Relaxed structures from a DFT study of interstitial O near the interface of Al2O3 on GaN(0001)

They can include metastable forms and reference structures, such as a clean host or a free molecule. Learned potentials proposed many of the starting structures, and made any amorphous part.

A periodic cell (Al52Ga75H4N75O80, charge +2), relaxed in r2SCAN:
286
Lattice="11.4785 0 0 -0.4415 11.47 0 -0.3313 -0.3754 23.6772" pbc="T T T"
N 7.858 5.502 0.038
N 0.793 10.091 0.039
N 8.738 2.467 0.11
N 2.523 4.01 0.075
N 10.949 4.791 0.133
N 6.535 0.181 0.224
N 0.333 1.697 0.188
N 4.745 6.267 0.168
N 6.959 8.559 0.152
N 3.9 9.367 0.185
N 1.68 7.066 0.254
N 10.042 7.838 0.299
N 9.152 10.897 0.287
Ga 5.156 1.491 0.665
Ga 2.155 2.201 0.694
Ga 7.35 3.744 0.668
Ga 4.308 4.471 0.746
Ga 2.544 10.633 0.735
Ga 8.293 0.743 0.838
Ga 10.47 3.013 0.768
Ga 1.223 5.246 0.795
Ga 9.57 6.01 0.802
Ga 6.551 6.753 0.762
Ga 3.48 7.577 0.81
Ga 0.34 8.363 0.83
Ga 5.664 9.838 0.811
Ga 10.966 11.347 0.785
Ga 8.68 9.092 0.88
N 5.181 1.455 2.661
N 2.107 2.212 2.672
N 10.498 2.982 2.724
N 7.393 3.741 2.674
N 4.303 4.497 2.713
N 1.226 5.269 2.741
N 6.527 6.791 2.724
N 2.539 10.634 2.705
N 10.953 11.39 2.732
N 8.279 0.71 2.769
N 9.61 6.025 2.759
N 3.438 7.57 2.751
N 0.354 8.339 2.774
N 8.717 9.103 2.811
N 5.64 9.87 2.751
Ga 6.502 0.198 3.35
Ga 3.43 0.949 3.327
Ga 0.35 1.711 3.349
Ga 5.639 3.226 3.324
Ga 7.836 5.508 3.349
Ga 4.762 6.278 3.346
Ga 8.721 2.499 3.363
Ga 2.546 3.984 3.351
Ga 10.941 4.758 3.376
Ga 1.678 7.045 3.372
Ga 10.055 7.814 3.374
Ga 6.939 8.575 3.373
Ga 3.864 9.366 3.352
Ga 0.794 10.13 3.377
Ga 9.174 10.908 3.363
N 6.511 0.195 5.308
N 3.42 0.95 5.298
N 0.34 1.705 5.321
N 8.735 2.49 5.33
N 5.646 3.237 5.295
N 2.536 3.99 5.321
N 10.943 4.758 5.343
N 7.849 5.529 5.311
N 4.764 6.293 5.309
N 1.675 7.038 5.329
N 6.935 8.593 5.318
N 3.854 9.364 5.314
N 0.781 10.128 5.336
N 9.176 10.917 5.317
N 10.059 7.829 5.351
Ga 8.276 0.704 5.943
Ga 5.183 1.463 5.929
Ga 4.312 4.505 5.913
Ga 9.607 6.025 5.936
Ga 6.532 6.802 5.938
Ga 3.442 7.569 5.93
Ga 0.377 8.331 5.911
Ga 8.7 9.135 5.877
Ga 5.62 9.886 5.93
Ga 2.547 10.646 5.941
Ga 11.376 -0.07 5.96
Ga 2.098 2.211 5.961
Ga 10.502 2.975 5.973
Ga 7.404 3.755 5.952
Ga 1.224 5.263 5.979
N 8.685 9.159 7.822
N 8.277 0.692 7.91
N 5.166 1.467 7.884
N 2.082 2.202 7.935
N 7.422 3.772 7.918
N 4.309 4.513 7.865
N 9.626 6.069 7.922
N 6.557 6.82 7.898
N 3.443 7.571 7.89
N 0.402 8.323 7.902
N 5.606 9.902 7.885
N 2.526 10.641 7.921
N -0.095 -0.1 7.956
N 10.514 2.97 7.951
N 1.215 5.265 7.97
Ga 10.055 7.918 8.259
Ga 6.493 0.217 8.533
Ga 8.73 2.467 8.533
Ga 5.636 3.246 8.491
Ga 2.572 3.978 8.535
Ga 4.787 6.291 8.471
Ga 6.938 8.633 8.484
Ga 3.855 9.362 8.506
Ga 0.789 10.093 8.49
Ga 9.156 10.892 8.55
Ga 3.421 0.949 8.558
Ga 0.338 1.675 8.613
Ga 10.905 4.769 8.591
Ga 7.87 5.558 8.58
Ga 1.709 7.042 8.558
N 9.753 8.07 10.177
N 5.621 3.241 10.423
N 4.837 6.279 10.397
N 6.827 8.688 10.427
N 6.45 0.262 10.49
N 3.373 0.91 10.522
N 8.734 2.439 10.481
N 2.606 3.946 10.503
N 3.788 9.366 10.454
N 9.182 10.863 10.518
N 0.337 1.558 10.626
N 10.895 4.687 10.582
N 7.858 5.526 10.566
N 1.837 6.973 10.553
O 0.804 9.94 10.591
Ga 7.369 3.697 11.047
Ga 1.25 5.178 11.033
N 10.425 7.383 10.979
Ga 4.379 4.54 11.074
Ga 6.532 6.853 11.084
Ga 3.601 7.556 11.073
Ga 5.532 9.963 11.061
Ga 8.221 0.696 11.181
Ga 5.12 1.53 11.17
Ga 2.107 2.195 11.198
Ga 10.474 2.86 11.16
Ga 8.466 9.231 11.173
Ga 2.59 10.635 11.215
Ga -0.591 11.255 11.337
Ga 0.67 8.141 11.443
Ga 9.509 5.739 11.54
H 8.298 0.518 12.704
O 6.61 7.406 12.831
O 4.729 1.935 12.947
O 7.305 3.325 12.864
O 4.797 4.77 12.911
O 1.085 5.023 12.859
O 3.917 7.516 12.883
O 9.098 8.845 12.861
O 5.287 10.033 12.878
O 1.818 2.429 13.018
O -0.229 10.612 13.04
O 10.374 3.004 13.085
O 2.516 10.774 13.062
O 8.958 6.005 13.285
O 0.327 7.826 13.26
Al 8.147 7.619 13.722
Al 5.599 3.288 13.759
Al 0.509 3.561 13.816
Al 5.308 8.418 13.824
Al 8.698 2.907 13.926
Al 4.084 6.072 13.91
Al 0.88 6.318 14.046
Al 4.113 10.932 13.986
Al 10.569 9.155 14.122
Al 1.125 11.101 14.317
Al 2.885 2.354 14.467
O 8.656 1.306 14.724
O 2.502 6.149 14.762
O -0.269 5.163 14.867
O 6.979 8.626 14.855
O 5.555 0.485 15.016
O 4.142 3.554 14.991
Al 9.344 5.695 15.043
O 4.259 9.439 14.987
O 3.091 0.667 15.137
O 0.414 0.758 15.139
O 5.115 6.874 15.059
O 9.652 7.627 15.1
O 6.677 2.967 15.214
O 8.971 3.981 15.247
O 0.686 9.596 15.236
O 9.431 10.246 15.171
O 1.414 3.088 15.334
Al 10.144 0.506 15.371
Al 7.046 1.165 15.6
O 7.537 5.938 15.728
Al 7.967 9.648 15.948
Al 6.508 7.328 16.159
Al 7.438 4.201 16.33
Al 4.537 0.843 16.522
Al 2.487 6.514 16.497
Al 0.652 1.986 16.631
O 7.278 11.104 16.567
Al 4.321 3.942 16.726
Al -0.098 5.11 16.677
O 0.767 6.617 16.744
Al 4.094 9.182 16.684
O 10.34 1.497 16.808
O 2.632 8.227 16.837
Al 0.97 9.013 16.887
O 9.77 5.835 16.958
Al 9.606 7.617 17.072
O 7.966 8.285 17.087
O 6.175 1.453 17.213
O 3.809 2.342 17.277
O 5.899 4.497 17.373
O 3.202 5.195 17.408
O 5.337 8.061 17.364
O 10.746 8.914 17.439
O 0.087 3.591 17.505
O 3.998 10.77 17.477
O 8.509 3.833 17.798
Al 9.551 2.459 18.03
Al 7.156 0.37 18.095
O 1.521 1.368 18.09
O 1.543 9.825 18.458
Al 9.054 5.359 18.722
O 8.509 1.188 18.758
Al 3.308 2.311 18.98
O 9.679 7.209 18.998
Al 5.07 7.68 19.082
Al 10.281 9.339 19.124
Al 1.546 -0.036 19.187
Al 5.88 4.635 19.209
O 5.915 10.799 19.264
O -0.623 11.041 19.306
Al 0.321 3.482 19.39
O 2.145 3.665 19.367
O 10.719 4.973 19.426
Al 2.918 5.319 19.382
O 4.635 6.01 19.407
O 1.651 6.641 19.413
O 3.744 8.818 19.43
O 8.686 10.132 19.361
Al 4.103 10.656 19.386
O 10.575 2.212 19.483
O 3.392 0.595 19.602
Al 9.875 0.518 19.693
O 4.807 3.26 19.669
O 7.521 5.215 19.709
Al 1.937 8.445 19.651
Al -0.211 6.674 19.835
O 6.503 8.096 19.942
Al 7.121 9.688 19.875
O 0.101 8.501 20.08
O 1.583 -0.294 21.132
O 6.73 2.085 21.342
O 0.528 3.635 21.311
O 3.03 5.151 21.299
O 3.977 10.622 21.333
O 9.33 0.641 21.418
O 5.795 4.771 21.525
O 2.032 8.634 21.47
O 3.4 2.286 21.55
Al 5.236 2.935 21.557
O 8.96 3.863 21.575
O 10.77 6.317 21.563
O 7.243 9.762 21.643
Al 3.158 0.457 21.679
Al 7.594 5.136 21.651
O 8.018 6.923 21.73
O 4.827 7.641 21.738
O 10.025 9.268 21.746
Al 0.474 9.59 21.77
Al 8.344 2.14 21.899
Al 2.231 3.646 21.86
Al 10.601 4.519 21.933
Al 6.629 8.072 21.891
Al 4.47 5.897 21.984
Al 3.658 8.999 22.007
Al 9.621 7.532 22.15
Al 8.764 10.485 22.145
H -0.022 1.306 22.843
H 6.237 -0.221 22.879
H 1.347 6.72 22.91
N 5.257 2.871 23.648
N 3.088 0.517 23.652

A periodic cell (Al52Ga75H4N75O80, charge +2), relaxed in r2SCAN:
286
Lattice="11.4785 0 0 -0.4415 11.47 0 -0.3313 -0.3754 23.6772" pbc="T T T"
N 7.863 5.511 0.049
N 8.741 2.472 0.125
N 2.528 4.017 0.075
N 10.955 4.796 0.14
N 0.796 10.105 0.054
N 6.536 0.188 0.238
N 0.333 1.705 0.201
N 4.745 6.279 0.187
N 6.962 8.568 0.164
N 3.904 9.379 0.202
N 1.682 7.08 0.262
N 10.045 7.85 0.303
N 9.156 10.91 0.29
Ga 5.156 1.499 0.674
Ga 2.155 2.212 0.703
Ga 7.354 3.755 0.681
Ga 10.473 3.024 0.782
Ga 4.308 4.483 0.756
Ga 1.228 5.26 0.8
Ga 9.575 6.022 0.808
Ga 6.554 6.765 0.781
Ga 3.477 7.59 0.829
Ga 0.34 8.375 0.843
Ga 5.667 9.845 0.832
Ga 2.545 10.643 0.752
Ga 10.965 11.356 0.805
Ga 8.295 0.747 0.854
Ga 8.682 9.104 0.888
N 5.172 1.473 2.667
N 2.099 2.234 2.678
N 10.488 3.004 2.734
N 7.38 3.761 2.68
N 4.295 4.52 2.72
N 1.217 5.297 2.746
N 6.517 6.816 2.743
N 2.528 10.651 2.721
N 8.271 0.721 2.784
N 9.597 6.047 2.76
N 3.424 7.593 2.769
N 0.341 8.362 2.782
N 8.709 9.121 2.816
N 5.634 9.884 2.771
N 10.94 11.405 2.753
Ga 3.42 0.968 3.334
Ga 5.625 3.246 3.331
Ga 6.489 0.214 3.364
Ga 0.34 1.732 3.353
Ga 8.706 2.517 3.362
Ga 2.535 4.012 3.354
Ga 10.929 4.787 3.379
Ga 7.825 5.53 3.363
Ga 4.749 6.304 3.359
Ga 1.66 7.076 3.395
Ga 10.043 7.834 3.387
Ga 6.939 8.598 3.405
Ga 3.857 9.387 3.373
Ga 0.782 10.143 3.402
Ga 9.161 10.915 3.394
N 6.485 0.218 5.322
N 3.402 0.975 5.302
N 0.322 1.742 5.322
N 8.705 2.513 5.322
N 5.617 3.264 5.298
N 2.517 4.035 5.319
N 10.918 4.804 5.338
N 7.822 5.558 5.323
N 4.734 6.334 5.321
N 10.038 7.85 5.347
N 3.842 9.396 5.336
N 1.638 7.088 5.354
N 6.935 8.627 5.355
N 0.758 10.148 5.364
N 9.152 10.922 5.354
Ga 8.25 0.729 5.943
Ga 5.161 1.49 5.941
Ga 2.09 2.252 5.942
Ga 10.469 3.022 5.941
Ga 7.375 3.781 5.949
Ga 4.294 4.543 5.918
Ga 11.356 -0.034 5.96
Ga 1.198 5.306 5.979
Ga 9.581 6.069 5.962
Ga 6.503 6.836 5.953
Ga 3.407 7.607 5.953
Ga 0.314 8.358 5.977
Ga 8.712 9.125 5.957
Ga 5.608 9.909 5.962
Ga 2.526 10.673 5.956
N 8.237 0.726 7.906
N 5.134 1.498 7.9
N 2.085 2.266 7.906
N 10.46 3.037 7.902
N 7.372 3.789 7.91
N 4.289 4.565 7.869
N 9.567 6.086 7.924
N 6.503 6.863 7.909
N 3.386 7.626 7.916
N 8.719 9.126 7.915
N 5.589 9.928 7.927
N 2.496 10.68 7.938
N 11.353 -0.024 7.956
N 1.179 5.326 7.965
N 0.305 8.376 7.971
Ga 0.317 1.793 8.507
Ga 8.697 2.506 8.522
Ga 5.595 3.28 8.505
Ga 2.546 4.05 8.514
Ga 4.731 6.35 8.487
Ga 6.936 8.661 8.521
Ga 3.824 9.407 8.548
Ga 0.746 10.156 8.491
Ga 9.114 10.916 8.507
Ga 6.461 0.254 8.555
Ga 3.387 0.988 8.566
Ga 10.864 4.818 8.563
Ga 7.805 5.576 8.555
Ga 1.642 7.115 8.581
Ga 10.016 7.845 8.591
N 5.579 3.287 10.446
N 4.729 6.377 10.417
N 6.414 0.302 10.522
N 3.333 0.965 10.541
N 0.32 1.824 10.474
N 8.704 2.499 10.47
N 2.575 4.061 10.475
N 10.834 4.834 10.549
N 7.772 5.577 10.531
N 6.943 8.718 10.467
N 3.77 9.431 10.507
N 9.13 10.913 10.455
N 1.643 7.123 10.591
N 10.023 7.824 10.563
O 0.713 10.158 10.622
Ga 11.256 0.105 10.995
Ga 7.346 3.759 11.05
Ga 1.188 5.273 10.999
Ga 2.089 2.307 11.131
Ga 10.42 3.039 11.126
Ga 4.346 4.613 11.071
Ga 6.462 6.912 11.059
Ga 3.451 7.634 11.122
Ga 8.717 9.154 11.148
Ga 5.583 9.967 11.073
Ga 8.208 0.728 11.157
Ga 5.077 1.574 11.19
Ga 9.483 6.063 11.296
Ga 0.245 8.201 11.34
Ga 2.534 10.69 11.261
H 8.328 0.569 12.681
O 1.097 5.012 12.823
O 6.512 7.372 12.838
O 7.282 3.326 12.858
O 4.773 4.777 12.916
O 3.846 7.531 12.92
O 5.299 10.015 12.89
N 10.952 -0.066 12.975
O 4.648 1.961 13.007
O 1.837 2.438 12.955
O 9.028 8.896 12.976
O 10.397 3.003 13.062
O -0.421 10.28 13.08
O 9.017 6.117 13.169
O 0.2 7.792 13.227
O 2.489 10.779 13.158
Al 8.054 7.607 13.671
Al 5.608 3.311 13.776
Al 0.547 3.545 13.769
Al 5.268 8.4 13.84
Al 8.711 2.894 13.885
Al 4.055 6.069 13.914
Al 0.875 6.319 13.971
Al 4.191 10.926 13.987
Al 10.522 8.939 14.335
Al 2.973 2.334 14.356
O 8.668 1.29 14.689
Al 1.432 11.005 14.683
O 2.465 6.135 14.759
O -0.237 5.2 14.873
O 6.964 8.599 14.868
O 5.595 0.495 15.015
O 4.16 3.559 15.008
Al 9.37 5.708 14.958
O 4.245 9.452 15.01
O 0.547 0.618 15.083
O 5.071 6.864 15.09
Al 10.229 0.475 15.18
O 3.179 0.684 15.24
O 6.696 2.962 15.217
O 8.98 4.005 15.174
O 9.676 7.567 15.19
O 1.454 3.028 15.259
O 0.761 9.465 15.309
O 9.483 10.197 15.265
Al 7.09 1.159 15.596
O 7.545 5.94 15.662
Al 7.974 9.618 15.964
Al 6.503 7.304 16.162
Al 7.474 4.206 16.299
Al 2.526 6.49 16.488
O 7.249 11.063 16.544
Al 4.597 0.857 16.561
O 10.414 1.555 16.611
Al 0.719 2.001 16.59
Al 4.345 3.933 16.738
Al -0.08 5.155 16.679
Al 4.126 9.177 16.715
O 0.789 6.692 16.794
O 2.708 8.175 16.877
O 9.772 5.795 16.981
Al 0.971 8.778 16.958
O 7.948 8.253 17.105
O 6.227 1.455 17.221
Al 9.567 7.564 17.159
O 3.865 2.345 17.336
O 5.93 4.515 17.364
O 3.205 5.171 17.414
O 5.364 8.056 17.384
O 0.188 3.624 17.472
O 10.73 8.855 17.476
O 4.037 10.767 17.499
O 8.542 3.781 17.759
Al 9.61 2.407 17.918
O 1.53 1.289 18.003
Al 7.189 0.335 18.079
O 1.544 9.747 18.464
O 8.592 1.131 18.659
Al 9.084 5.287 18.73
O 9.665 7.144 19.032
Al 1.579 -0.069 19.137
Al 3.412 2.32 19.053
Al 5.084 7.672 19.097
Al 10.314 9.346 19.144
Al 5.914 4.636 19.201
O 5.95 10.799 19.28
O -0.593 11.034 19.308
O 10.62 2.193 19.394
Al 0.359 3.469 19.366
O 2.188 3.632 19.384
O 10.753 4.941 19.431
Al 2.935 5.308 19.392
O 4.654 5.997 19.403
O 1.662 6.621 19.438
O 8.713 10.111 19.377
Al 4.136 10.648 19.412
O 3.764 8.813 19.46
O 3.407 0.579 19.593
Al 9.911 0.521 19.682
O 4.874 3.259 19.698
O 7.552 5.173 19.713
Al 1.954 8.422 19.691
Al -0.211 6.649 19.854
Al 7.147 9.673 19.887
O 6.515 8.087 19.959
O 0.103 8.471 20.103
O 1.604 -0.309 21.127
O 0.539 3.609 21.307
O 3.053 5.14 21.305
O 3.994 10.624 21.348
O 9.349 0.653 21.402
O 6.748 2.073 21.36
O 3.421 2.278 21.531
O 2.042 8.627 21.498
Al 5.269 2.944 21.59
O 8.976 3.855 21.585
O 5.814 4.783 21.551
O 10.773 6.299 21.576
Al 3.162 0.45 21.689
Al 7.611 5.136 21.668
O 8.027 6.922 21.738
O 7.26 9.761 21.653
O 4.835 7.64 21.751
O 10.04 9.275 21.757
Al 0.484 9.595 21.79
Al 8.358 2.139 21.918
Al 2.242 3.636 21.859
Al 10.619 4.504 21.94
Al 6.639 8.073 21.907
Al 4.482 5.898 22.007
Al 3.67 9.001 22.026
Al 8.779 10.495 22.147
Al 9.632 7.533 22.154
H 6.24 -0.217 22.893
H -0.023 1.311 22.857
H 1.351 6.739 22.919
N 3.088 0.527 23.658
N 5.26 2.88 23.656

A periodic cell (Al52Ga75H4N75O80), relaxed in r2SCAN:
286
Lattice="11.4785 0 0 -0.4415 11.47 0 -0.3313 -0.3754 23.6772" pbc="T T T"
N 7.853 5.506 0.042
N 8.73 2.467 0.11
N 2.518 4.014 0.06
N 10.944 4.793 0.118
N 0.791 10.096 0.051
N 6.529 0.182 0.235
N 0.327 1.7 0.191
N 4.742 6.273 0.189
N 6.96 8.565 0.16
N 3.901 9.37 0.198
N 1.675 7.074 0.257
N 10.037 7.845 0.296
N 9.15 10.909 0.276
Ga 5.148 1.496 0.672
Ga 2.15 2.209 0.691
Ga 7.341 3.751 0.67
Ga 4.298 4.474 0.745
Ga 2.541 10.635 0.748
Ga 8.289 0.743 0.844
Ga 10.464 3.022 0.765
Ga 1.217 5.251 0.786
Ga 9.567 6.015 0.796
Ga 6.55 6.761 0.777
Ga 3.471 7.583 0.825
Ga 0.332 8.368 0.839
Ga 5.662 9.839 0.829
Ga 10.96 11.351 0.795
Ga 8.679 9.103 0.881
N 5.164 1.467 2.665
N 2.091 2.229 2.67
N 10.48 3 2.719
N 7.373 3.757 2.673
N 4.285 4.515 2.713
N 1.208 5.292 2.736
N 6.511 6.813 2.738
N 2.52 10.646 2.715
N 10.934 11.401 2.741
N 8.265 0.717 2.774
N 9.59 6.043 2.752
N 3.415 7.588 2.764
N 0.333 8.357 2.775
N 8.704 9.119 2.808
N 5.627 9.879 2.767
Ga 3.409 0.963 3.336
Ga 0.331 1.727 3.35
Ga 5.617 3.242 3.327
Ga 6.484 0.211 3.363
Ga 8.701 2.513 3.359
Ga 2.526 4.006 3.352
Ga 10.921 4.781 3.376
Ga 7.819 5.525 3.359
Ga 4.742 6.298 3.356
Ga 1.65 7.07 3.394
Ga 10.037 7.831 3.388
Ga 6.936 8.595 3.404
Ga 3.848 9.383 3.374
Ga 0.774 10.139 3.401
Ga 9.156 10.913 3.393
N 6.479 0.217 5.315
N 3.389 0.97 5.301
N 0.311 1.736 5.313
N 8.7 2.511 5.315
N 5.609 3.262 5.29
N 2.508 4.028 5.313
N 10.91 4.797 5.331
N 7.815 5.556 5.315
N 4.727 6.33 5.314
N 1.629 7.087 5.348
N 10.032 7.85 5.344
N 6.932 8.625 5.348
N 3.831 9.394 5.332
N 9.147 10.921 5.344
N 0.748 10.145 5.353
Ga 5.15 1.488 5.94
Ga 7.369 3.778 5.95
Ga 4.285 4.54 5.92
Ga 11.35 -0.04 5.977
Ga 8.247 0.726 5.95
Ga 2.073 2.246 5.955
Ga 10.465 3.014 5.954
Ga 1.19 5.304 5.981
Ga 9.575 6.067 5.964
Ga 6.497 6.835 5.955
Ga 3.399 7.604 5.954
Ga 0.309 8.363 5.992
Ga 8.707 9.13 5.969
Ga 5.6 9.906 5.96
Ga 2.509 10.667 5.972
N 11.346 -0.034 7.947
N 8.232 0.726 7.9
N 5.121 1.5 7.887
N 2.06 2.259 7.911
N 10.457 3.027 7.907
N 7.364 3.791 7.902
N 4.279 4.563 7.864
N 9.562 6.085 7.917
N 6.499 6.865 7.903
N 3.382 7.621 7.907
N 8.715 9.138 7.917
N 5.581 9.925 7.91
N 2.475 10.673 7.942
N 1.173 5.325 7.954
N 0.302 8.381 7.972
Ga 6.452 0.251 8.547
Ga 8.689 2.505 8.532
Ga 5.588 3.279 8.506
Ga 2.533 4.042 8.52
Ga 4.727 6.348 8.494
Ga 6.934 8.667 8.529
Ga 3.817 9.406 8.547
Ga 3.373 0.985 8.569
Ga 0.294 1.76 8.566
Ga 10.86 4.814 8.567
Ga 7.8 5.577 8.56
Ga 1.637 7.114 8.587
Ga 10.01 7.849 8.596
Ga 0.722 10.16 8.572
Ga 9.121 10.931 8.556
N 5.575 3.291 10.439
N 4.735 6.374 10.419
N 6.391 0.299 10.488
N 3.319 0.961 10.526
N 0.285 1.789 10.509
N 8.691 2.509 10.469
N 2.564 4.053 10.471
N 10.834 4.844 10.54
N 7.773 5.586 10.525
N 10.02 7.838 10.55
N 6.943 8.725 10.464
N 3.774 9.426 10.488
N 9.116 10.948 10.479
N 1.646 7.12 10.577
O 0.705 10.121 10.635
Ga 1.187 5.278 11.007
Ga 2.057 2.285 11.129
Ga 10.415 3.047 11.127
Ga 7.343 3.768 11.055
Ga 4.336 4.608 11.077
Ga 6.469 6.923 11.072
Ga 3.451 7.638 11.118
Ga 8.727 9.191 11.149
Ga 5.576 9.973 11.078
Ga 8.175 0.731 11.173
Ga 5.067 1.567 11.176
Ga 9.49 6.084 11.291
Ga 0.255 8.244 11.324
Ga 2.513 10.676 11.253
Ga 11.131 0.157 11.358
H 8.132 0.643 12.696
O 1.115 5.02 12.828
O 6.558 7.4 12.843
O 1.878 2.478 12.947
O 7.288 3.373 12.864
O 4.777 4.791 12.917
O 3.877 7.539 12.908
O 5.316 10.027 12.892
O 4.689 1.962 12.977
O 10.384 3.085 13.047
O 9.082 8.943 12.956
O 2.562 10.74 13.101
N 11.002 0.255 13.192
O 9.027 6.142 13.153
O 0.207 7.777 13.167
O -0.083 10.44 13.355
Al 8.115 7.665 13.67
Al 5.611 3.311 13.766
Al 0.559 3.534 13.76
Al 5.299 8.428 13.833
Al 8.72 2.902 13.885
Al 4.072 6.091 13.915
Al 0.887 6.345 13.961
Al 4.16 10.948 13.994
Al 10.573 9.041 14.244
Al 2.961 2.287 14.364
Al 1.287 10.893 14.531
O 8.683 1.309 14.685
O 2.481 6.155 14.764
O -0.222 5.224 14.871
Al 9.387 5.73 14.934
O 6.996 8.625 14.866
O 5.647 0.48 14.99
Al 10.376 0.484 15.034
O 4.149 3.539 14.989
O 4.266 9.447 15.007
O 3.245 0.621 15.125
O 5.099 6.88 15.087
O 9.683 7.593 15.148
O 6.691 2.977 15.213
O 8.975 4.037 15.161
O 1.427 2.964 15.254
O 0.855 9.293 15.304
O 9.524 10.211 15.285
O 0.702 0.447 15.549
Al 7.126 1.158 15.573
O 7.56 5.96 15.696
Al 8.02 9.654 15.95
Al 6.535 7.34 16.153
Al 7.476 4.221 16.28
Al 4.612 0.831 16.497
O 10.399 1.639 16.54
Al 2.539 6.473 16.501
O 7.231 11.054 16.547
Al 0.732 1.93 16.63
Al 4.348 3.9 16.717
Al -0.064 5.147 16.669
Al 4.136 9.171 16.7
O 0.816 6.663 16.837
O 9.796 5.807 16.985
O 2.751 8.139 16.963
Al 1.004 8.766 16.96
Al 9.594 7.58 17.105
O 7.981 8.285 17.103
O 6.217 1.463 17.201
O 3.834 2.305 17.276
O 5.921 4.496 17.351
O 3.216 5.14 17.415
O 5.394 8.074 17.386
O 0.237 3.642 17.487
O 10.767 8.838 17.492
O 4.046 10.762 17.494
O 8.534 3.795 17.75
Al 9.578 2.398 17.871
Al 7.163 0.332 18.055
O 1.564 1.429 18.218
O 1.564 9.761 18.491
O 8.573 1.117 18.634
Al 9.082 5.297 18.716
Al 3.267 2.271 18.955
O 9.671 7.147 19.04
Al 5.091 7.67 19.083
Al 10.32 9.338 19.133
Al 1.582 -0.076 19.194
Al 5.891 4.612 19.172
Al 0.349 3.447 19.342
O 5.953 10.797 19.281
O -0.593 11.04 19.292
O 10.577 2.199 19.366
O 2.174 3.663 19.434
Al 2.943 5.304 19.391
O 4.655 6 19.401
O 8.725 10.109 19.401
Al 4.142 10.643 19.401
O 10.731 4.926 19.472
O 1.666 6.62 19.459
O 3.782 8.809 19.494
O 3.426 0.562 19.624
Al 9.897 0.521 19.656
O 4.81 3.254 19.664
O 7.532 5.167 19.701
Al 1.966 8.418 19.69
Al -0.21 6.646 19.848
Al 7.149 9.668 19.874
O 6.517 8.083 19.96
O 0.107 8.478 20.117
O 1.6 -0.316 21.142
O 6.727 2.072 21.342
O 0.518 3.566 21.314
O 3.047 5.149 21.32
O 9.338 0.654 21.387
O 4.008 10.619 21.367
Al 5.233 2.933 21.536
O 5.799 4.766 21.546
O 2.046 8.622 21.503
O 3.415 2.27 21.562
O 8.955 3.849 21.579
Al 7.594 5.127 21.642
O 10.782 6.303 21.581
O 7.255 9.757 21.646
Al 3.175 0.445 21.682
O 8.023 6.912 21.735
Al 2.232 3.629 21.825
O 4.842 7.63 21.763
O 10.036 9.268 21.766
Al 0.483 9.576 21.785
Al 8.339 2.135 21.899
Al 10.608 4.497 21.902
Al 6.638 8.069 21.899
Al 4.481 5.89 22.008
Al 3.677 8.993 22.018
Al 9.629 7.526 22.145
Al 8.775 10.494 22.128
H -0.026 1.311 22.846
H 6.226 -0.225 22.89
H 1.346 6.733 22.915
N 3.083 0.517 23.66
N 5.252 2.873 23.652
